Computed values

| Formula | Space group | Theory | Remark | Calculated E_gap [eV] |
|---|---|---|---|---|
| PbSnSSe | R3m | HSE03 | doubtful: the step to a band edge, which was taken from another method's bands, may not hold here | 0.00 |